{"compound": "ordered Sn0.6Si0.2Ge0.2", "space_group": "R3m, rhombohedral", "method": "r2SCAN", "highest Γ-point phonon frequency of the simulation cell [cm^-1]": 358.7, "Sn3Ge2–Sn3Si2 mixing energy (R3m endmembers as reference) [meV atom⁻¹]": 2.779}
{"compound": "La2Lu2S4TeSe", "space_group": "C2", "method": "PBEsol", "highest Γ-point phonon frequency of the simulation cell [cm^-1]": 323.1}
{"compound": "HfVZnGa", "space_group": "F222", "method": "PET-OMat-S (machine-learned potential)", "highest Γ-point phonon frequency of the simulation cell [cm^-1]": 232.1}
{"compound": "ordered Mg1.5Zn0.5SiO4", "space_group": "Cm, monoclinic", "method": "HSE06", "highest Γ-point phonon frequency of the simulation cell [cm^-1]": 890.0}
{"compound": "Rb2K3NaF6", "space_group": "C2, monoclinic", "method": "r2SCAN", "highest Γ-point phonon frequency of the simulation cell [cm^-1]": 339.3}
{"compound": "Co2InGe2", "space_group": "C2/m", "method": "PET-OMat-S (machine-learned potential)", "highest Γ-point phonon frequency of the simulation cell [cm^-1]": 313.1}
{"compound": "CaFe2O4-type SrSc2O4", "method": "r2SCAN", "highest Γ-point phonon frequency of the simulation cell [cm^-1]": 644.7}
{"compound": "ordered Ba0.5Sr0.5I2", "space_group": "R-3m, rhombohedral", "method": "rev-vdW-DF2", "highest Γ-point phonon frequency of the simulation cell [cm^-1]": 98.15}
{"compound": "Ta5W", "space_group": "P-1", "method": "PET-OMat-S (machine-learned potential)", "highest Γ-point phonon frequency of the simulation cell [cm^-1]": 159.1}
{"compound": "CuAgAl2Se2Te2", "space_group": "P1, triclinic", "method": "HSE06", "highest Γ-point phonon frequency of the simulation cell [cm^-1]": 354.8, "CuAlSeTe–AgAlSeTe mixing energy (Cc endmembers as reference) [meV atom⁻¹]": 7.588}
{"compound": "ordered Sn0.25Si0.5Ge0.25", "space_group": "Cm, monoclinic", "method": "GFN1-xTB (tight binding)", "highest Γ-point phonon frequency of the simulation cell [cm^-1]": 437.7, "SnSi3–SnGe3 mixing energy (Cm endmembers as reference) [meV atom⁻¹]": -91.21}
{"compound": "Ga3AlAs4", "space_group": "Amm2", "method": "HISS", "highest Γ-point phonon frequency of the simulation cell [cm^-1]": 381.1}
{"compound": "Ru4NiPdAl4", "space_group": "Amm2", "method": "PET-OMat-S (machine-learned potential)", "highest Γ-point phonon frequency of the simulation cell [cm^-1]": 351.4}
{"compound": "Ag6SbAsO8", "space_group": "P23, cubic", "method": "HSE06", "highest Γ-point phonon frequency of the simulation cell [cm^-1]": 786.7}
{"compound": "LuFeO3", "space_group": "R-3c", "method": "PET-OMat-S (machine-learned potential)", "highest Γ-point phonon frequency of the simulation cell [cm^-1]": 648.0}
{"compound": "LuAlBr2Cl4", "space_group": "P1, triclinic", "method": "HSE06+D3", "highest Γ-point phonon frequency of the simulation cell [cm^-1]": 358.7, "LuAlCl6–LuAlBr6 mixing energy (C2 endmembers as reference) [meV atom⁻¹]": 2.137}
{"compound": "CeCoSiGe2", "space_group": "I4mm, tetragonal", "method": "SevenNet-l3i5 (machine-learned potential)", "highest Γ-point phonon frequency of the simulation cell [cm^-1]": 414.8, "CeCoGe3–CeCoSi3 mixing energy (I4mm endmembers as reference) [meV atom⁻¹]": 22.29}
{"compound": "SiGe5O12", "space_group": "P1, triclinic", "method": "r2SCAN", "highest Γ-point phonon frequency of the simulation cell [cm^-1]": 1050, "SiO2–GeO2 mixing energy (C2/c endmembers as reference) [meV atom⁻¹]": 5.508}
{"compound": "A-Gd2O3", "method": "SevenNet-0 (machine-learned potential)", "highest Γ-point phonon frequency of the simulation cell [cm^-1]": 551.2}
{"compound": "K3AlGa2Sb3H3", "space_group": "Cm, monoclinic", "method": "r2SCAN", "highest Γ-point phonon frequency of the simulation cell [cm^-1]": 1601, "KAlSbH–KGaSbH mixing energy (R3m endmembers as reference) [meV atom⁻¹]": 1.625}
{"compound": "Co3Cu", "space_group": "Immm", "method": "EAM (force field)", "highest Γ-point phonon frequency of the simulation cell [cm^-1]": 309.1}
{"compound": "CsLi2F3", "space_group": "I4/mmm", "method": "r²SCAN+D3(BJ)-ATM", "highest Γ-point phonon frequency of the simulation cell [cm^-1]": 442.9}
{"compound": "Pd3AgAuSn", "space_group": "Pm, monoclinic", "method": "MACE-MPA-0 (machine-learned potential)", "highest Γ-point phonon frequency of the simulation cell [cm^-1]": 171.2, "Pd3Ag2Sn–Pd3Au2Sn mixing energy (Cmmm endmembers as reference) [meV atom⁻¹]": -5.658}
{"compound": "cubic KTaO3", "method": "r2SCAN", "highest Γ-point phonon frequency of the simulation cell [cm^-1]": 929.3}